{"compound": "ZrSiO4", "space_group": "I41/amd", "system": "P on Si's site next to P on Si's site, charge +1, spin 1/2, about Cs symmetry, nucleus: Zr with 8 O at 2.18 to 2.37 Å, with the most spin", "method": "PBEsol on HSE06 geometries", "remark": "not checked against measurements; this charge is never the stable one", "CQ(⁹¹Zr) [MHz]": -47.8}
{"compound": "cubic O3Y2", "space_group": "Ia-3", "system": "Ni-on-Y substitution (Ni_{Y}), on the Y site with 6 O neighbours at a mean 2.28 Å, net spin 0 μB at charge +1 and 1 μB at charge 0", "method": "HSE06", "remark": "a lower electronic state was found; such values missed their lab check", "spectral width of the emission at T = 0 K (e⁻ capture, initial q = +1) [eV]": 0.53}
{"compound": "NH2NH on Rh(111) + 2.5 Me-amd/nm² precoverage", "system": "1.57 nm² cell, Me-amd: N,N'-dimethylacetamidinate", "method": "rev-vdW-DF2", "remark": "this method missed its lab check on clean surfaces; the clean surface's cell may differ in width", "weakening of adsorption relative to the clean surface (positive if weaker) [eV]": 0.27}
{"compound": "protolytic elimination of HCl from AlCl3 + HBr to form AlBrCl2 in the gas phase", "method": "ωB97M-V//ωB97X-D3(BJ)", "remark": "this method missed its lab check on activation energies; the saddle lies below the separated products", "enthalpy barrier at 298 K with respect to the free reactants on the singlet potential energy surface [kJ/mol]": -9.6}
{"compound": "wurtzite AlN", "space_group": "P63mc", "system": "Ag-on-Al substitution (Ag_{Al}), charge -1, spin 1/2, about C3v symmetry, nucleus: Al with 4 N at 1.84 to 1.91 Å, 4.97 Å from the atom with the most spin, mean of 3 alike", "method": "HSE06", "remark": "the isotropic part lacks core polarization", "smallest-magnitude principal value of the ²⁷Al hyperfine tensor [MHz]": 0.80, "intermediate-magnitude principal component of A(²⁷Al) [MHz]": 1.29, "largest-magnitude principal value of the ²⁷Al hyperfine tensor [MHz]": 3.50}
{"compound": "rearranged form of fluorinated β-Ga2O3(010), with terminal F and bridging F", "system": "recoil ejection of O from the surface, kick 25° from the outward normal at a random open azimuth to the O atom, which has 3 O-Ga bonds to the surface and lies 1.75 Å below the highest atom, 1.37 nm² cell at 0 K, one trajectory after a recoil of 10.05 eV", "method": "r2SCAN molecular dynamics", "upward displacement of the O atom at 5.84 fs [Å]": 0.57, "upward displacement of the O atom at 11.61 fs [Å]": 1.06, "upward displacement of the O atom at 19.47 fs [Å]": 1.56, "upward displacement of the O atom at 30.79 fs [Å]": 2.08, "upward displacement of the O atom at 42.23 fs [Å]": 2.52, "upward displacement of the O atom at 58.51 fs [Å]": 3.04}
{"compound": "Pd diffusion along the [1-210] symmetric tilt boundary with a (10-11) boundary plane in hcp Ru", "method": "RPBE", "remark": "the same calculation in r2SCAN missed its lab check", "energy of substitutional Pd above the most favourable Pd configuration there [eV]": 0.00, "substitutional palladium–ruthenium vacancy pair energy relative to the most stable palladium state there [eV]": 1.57}
{"compound": "fluorine-on-oxygen substitutional defect in amorphous indium-gallium-zinc oxide (In:Ga:Zn molar ratio of 3:1:1)", "system": "at an O site originally bonded to In at 2.06 Å, In at 2.06 Å, In at 2.17 Å", "method": "HSE06 (relaxed in HSE06)", "remark": "a learned potential made the glass; not checked against measurements; one site in one model; it settled at another place or with other bonds; includes a lasting rearrangement of the glass", "Fermi level, counted upwards from the conduction band minimum, at which the ion takes two electrons and parts into a neutral O vacancy and a distant ion (charge +1) [eV]": 0.55}
{"compound": "non-crystalline In-Ga oxide of metal composition In:Ga = 1:5", "system": "Ga atom (bonded to 4 O; to 5 O without the defect; 2.13 Å from the defect) at an O vacancy holding two H (charge +2; as one H on metal and a hydroxyl; the missing O was bonded to 3 Ga; nearest metals Ga at 1.8 Å, Ga at 2.1 Å, Ga at 2.1 Å, Ga at 3.1 Å and Ga at 3.6 Å)", "method": "r2SCAN", "remark": "not checked against measurements; a learned potential made the glass; without the cell's charged background, about 0.2 eV higher per unit of positive charge; with the core hole its sign may differ", "Ga 1s binding energy shift without final-state effects, relative to the Ga average in the defect-free film [eV]": 0.66, "ΔEB(Ga 1s, initial state) with respect to the same site in the defect-free cell [eV]": 0.75}
{"compound": "m-HfO2", "system": "Ti-C pair (Ti_{Hf}–C_{O}), charge +1, spin 1/2, on the O site with 3 Hf at a mean 2.08 Å, about C1 symmetry, nucleus: O with 2 Hf at 2.01 to 2.02 Å and 1 Ti at 2.23 Å, 2.59 Å from the atom with the most spin", "method": "r2SCAN on HSE06 geometries", "remark": "this charge is never the stable one; in a test radical the isotropic part was over 25% off the all-electron value", "isotropic ¹⁷O hyperfine constant A_iso [MHz]": -13.3, "anisotropic part b of the ¹⁷O hyperfine interaction (A∥ = a_iso + 2b) [MHz]": -6.04}
{"compound": "near-interfacial H_i defect in an a-Al2O3/a-SiO2 stack", "system": "4.7 Å into the amorphous SiO2 from interface 1, bonded to 1 O at charge +1, bonded to 1 Si at charge -1, Fermi level at the VBM of amorphous Al2O3, against H2 molecules", "method": "r2SCAN", "remark": "one site in one model; not converged with the cell's size; not checked against measurements", "formation energy for a defect charge of -1 [eV]": 4.32}
{"compound": "hydrogen interstitial defect in amorphous In-Sn-Zn oxide of metal composition In:Sn:Zn = 3:1:2", "system": "145-atom sample no. 2", "method": "r2SCAN + transition-state theory", "remark": "a learned potential made the glass; not checked against measurements", "ratio of proton to deuteron diffusion coefficients at 100 °C": 2.1, "ratio of proton to deuteron diffusion coefficients at 200 °C": 2.0, "ratio of proton to deuteron diffusion coefficients at 300 °C": 1.9, "ratio of proton to deuteron diffusion coefficients at 400 °C": 1.7}
{"compound": "m-O2Zr", "system": "N-Mg pair (N_{O}–Mg_{Zr}), charge +2, spin 1/2, on the O site with 3 Zr at a mean 2.09 Å, about C1 symmetry, nucleus: O with 1 N at 1.36 Å and 2 Zr at 2.17 to 2.28 Å, 1.36 Å from the atom with the most spin", "method": "DD-PBE0 on HSE06 geometries", "isotropic ¹⁷O hyperfine constant A_iso [MHz]": -9.91, "anisotropic part b of the ¹⁷O hyperfine interaction (A∥ = a_iso + 2b) [MHz]": -22.8, "¹⁷O nuclear quadrupole coupling e²Qq/h [MHz]": -11.7, "atomic spin population (Voronoi partitioning) [electrons]": 0.127}
{"compound": "amorphous Al2O3 bearing OH, reconstructed and then loaded with 3.6 HCl per square nanometre", "system": "recoil ejection of Cl from the surface, kick along the outward normal to the Cl atom, which has no covalent bonds to the surface and is outermost, 1.11 nm² cell at 0 K", "method": "r2SCAN", "remark": "not checked against measurements; it's an ion on the surface but leaves neutral, so this includes moving an electron; a learned potential made the glass", "unrelaxed binding energy of Cl (cost of removal as a neutral atom, all atoms fixed) [eV]": 5.49}
{"compound": "rhombohedral BaO3Ti", "space_group": "R3m", "system": "Rh-on-Ti substitution (Rh_{Ti}), with the pure elements as reservoirs", "method": "HSE06", "remark": "a hybrid suits this metal reservoir poorly; not checked against measurements", "formation energy for EF in the middle of the band gap [eV]": 7.33, "stable charge state q at midgap EF [e]": -1, "defect formation energy of the +2 charge state for EF at the valence band edge [eV]": 6.16, "defect formation energy of the +1 charge state for EF at the valence band edge [eV]": 6.79, "defect formation energy of the 0 charge state for EF at the valence band edge [eV]": 7.97, "defect formation energy of the -1 charge state for EF at the valence band edge [eV]": 9.41}
{"compound": "non-crystalline In-Ga oxide of metal composition In:Ga = 2:1", "system": "O atom (neighbours Ga at 1.92 Å (which has 6 O), Ga at 1.97 Å (5 O), In at 2.06 Å (5 O); 2.52 Å from the defect) at an O vacancy (charge 0; the missing O was bonded to 2 In and 1 Ga; nearest metals Ga at 1.5 Å, In at 1.9 Å, In at 2.4 Å, In at 3.2 Å and Ga at 3.3 Å), 1 eV broadening, energy scale calibrated to ZnO's measured peak", "method": "r2SCAN with a full core hole", "remark": "not checked against measurements; a learned potential made the glass", "σ_peak (O K-edge absorption, 1st of 3 peaks) [Mb]": 0.95, "O K-edge XANES peak height (absolute cross section, 2nd of 3 peaks) [Mb]": 0.71, "σ_abs at the 3rd of 3 O K-edge peaks [Mb]": 0.83}
{"compound": "ZrAl3", "space_group": "I4/mmm", "system": "D023 structure, in shear on (001) along [110], other stresses relaxed", "method": "r2SCAN", "strain perpendicular to the slip plane at a shear strain of 19.2% [%]": 2.1, "strain perpendicular to the slip plane at a shear strain of 21% [%]": 2.2, "strain perpendicular to the slip plane at a shear strain of 24.5% [%]": 2.5}
{"compound": "one zirconium atom on free-standing monolayer 1H-MoSe2 with a vacancy of one molybdenum and three of its selenium neighbours (cut from the upper face)", "system": "at the transition state for passing through", "method": "r2SCAN+rVV10", "out-of-plane position relative to the sheet centre plane [Å]": -1.67, "q_Bader(Zr) [e]": 1.51, "atomic moment of zirconium by Hirshfeld analysis [μ_B]": 0.02, "total spin magnetic moment [μ_B]": 0.0, "nearest-neighbour Zr–Se distance [Å]": 2.57, "nearest-neighbour Zr–Mo distance [Å]": 2.75}
{"compound": "SiH2I on CH3O-covered, Si-terminated NbSi2(10-12) (CH3O coverage 7.8 nm⁻²)", "system": "1.53 nm² cell", "method": "rev-vdW-DF2", "remark": "this method missed its lab check on clean surfaces; the surface itself rearranges; the layer rearranges into a higher form than its reference, and a lower one may exist; an adsorbed state may be short-lived", "E_form (ref. SiH4(g), HI(g), H2(g)) [eV]": -0.27}
{"compound": "α-quartz O2Si", "system": "As-Al pair (As_{Si}–Al_{Si}), in its lowest form at each charge", "method": "HSE06", "remark": "the pair may not be bound; not checked against measurements", "(0/2-) thermodynamic transition level above the valence band edge [eV]": 5.42, "dε(0/-2)/dP, referenced to the VBM [meV/GPa]": 70, "∂(E_CBM − ε(0/-2))/∂P [meV/GPa]": 36}
{"compound": "amorphous In-Ga-Zn oxide (In:Ga:Zn = 2:1:3)", "system": "O atom (bonded to 4 Zn; 3.42 Å from the defect) at an O vacancy (charge +2; the missing O was bonded to 2 In and 2 Zn; nearest metals In at 2.3 Å, In at 2.6 Å, Zn at 2.7 Å, Zn at 3.0 Å and Zn at 3.1 Å)", "method": "LAK on r2SCAN geometries", "remark": "such values missed their lab check; a learned potential made the glass", "¹⁷O C_Q [MHz]": -2.32}
{"compound": "N,H-codoped polar orthorhombic HfO2 (Pca2_1) with N on 3.12% and H on 3.12% of the anion sites", "system": "stress-free, Hf32O60N2H2 cell", "method": "PBEsol", "remark": "not checked against measurements", "one third of the trace of the optical dielectric tensor": 5.27}
{"compound": "near-interface N_Si in the SiO2/Si(001) system", "system": "8.9 Å into the Si from interface 1, at a site bonded to 4 Si", "method": "TASK", "remark": "one site in one model; the same calculation in HSE06 missed its lab check", "Fermi energy relative to the Si VBM at which charge states +1 and 0 are equally stable [eV]": 0.07, "Fermi energy relative to the Si VBM at which charge states 0 and -1 are equally stable [eV]": 0.78}
{"compound": "non-crystalline Ga-Zn oxide of metal composition Ga:Zn = 5:1", "system": "Ga atom (bonded to 5 O; to 4 O without the defect; 2.39 Å from the defect) at interstitial H (charge +1; as a hydroxyl; nearest metals Ga at 2.4 Å, Ga at 2.4 Å, Ga at 2.8 Å, Zn at 2.9 Å and Ga at 3.0 Å)", "method": "LAK on r2SCAN geometries", "remark": "such values missed their lab check; a learned potential made the glass; the sign means little, as η is near 1", "gallium-71 quadrupolar coupling C_Q [MHz]": -10.9}